Computed values

DFT (r2SCAN) run on orthorhombic Zn2La2Si3 [Cmcm, #63] finished: wavelength of the reflectance dip = 440 nm, R_min at the reflectivity dip = 48 %
DFT (r2SCAN) run on MgZrZn10 [Pmmm] finished: wavelength of the reflectance dip = 540 nm, R_min at the reflectivity dip = 57 %
DFT (r2SCAN) run on MgZr2Cu6 [P6/mmm] finished: wavelength of the reflectance dip = 520 nm, R_min at the reflectivity dip = 50 %
DFT (r2SCAN) run on orthorhombic Rh5Ti3 [Cmmm, #65] finished: wavelength of the reflectance dip = 610 nm, R_min at the reflectivity dip = 56 %
DFT (r2SCAN) run on rhombohedral Al15ZrTb4 [R-3m, #166] finished: wavelength of the reflectance dip = 610 nm, R_min at the reflectivity dip = 56 %
DFT (r2SCAN) run on tetragonal Sc2Sr2Ge2O [I4/mmm, #139] finished: wavelength of the reflectance dip = 580 nm, R_min at the reflectivity dip = 35 %
DFT (r2SCAN) run on orthorhombic Pt3PdHf2 [Pmc2_1, #26] finished: wavelength of the reflectance dip = 460 nm, R_min at the reflectivity dip = 43 %
r2SCAN+rVV10 run on FrPd2Cl8 [P2/m] finished: wavelength of the reflectance dip = 410 nm, R_min at the reflectivity dip = 20 %
DFT (r2SCAN) run on monoclinic Al2Ba3Ge4 [C2/m, #12] finished: wavelength of the reflectance dip = 430 nm, R_min at the reflectivity dip = 40 %
DFT (r2SCAN) run on orthorhombic Al2AgCu5 [Pbam, #55] finished: wavelength of the reflectance dip = 560 nm, R_min at the reflectivity dip = 42 %
DFT (r2SCAN) run on hexagonal In2PdIrMg4 [P-6m2, #187] finished: wavelength of the reflectance dip = 720 nm, R_min at the reflectivity dip = 56 %
DFT (r2SCAN) run on hexagonal BeRuTa [P-62m, #189] finished: wavelength of the reflectance dip = 420 nm, R_min at the reflectivity dip = 53 %
DFT (r2SCAN) run on tetragonal Nb2La2O5Se2 [I4/mmm, #139] finished: wavelength of the reflectance dip = 640 nm, R_min at the reflectivity dip = 8 %
r2SCAN+rVV10 run on hexagonal AuCs3Po [P6_3/m, #176] finished: wavelength of the reflectance dip = 670 nm, R_min at the reflectivity dip = 11 %
DFT (r2SCAN) run on orthorhombic Pd2RhZr3 [Cmmm, #65] finished: wavelength of the reflectance dip = 420 nm, R_min at the reflectivity dip = 33 %
DFT (r2SCAN) run on La2Ir4SnGe3 [P-4m2] finished: wavelength of the reflectance dip = 440 nm, R_min at the reflectivity dip = 42 %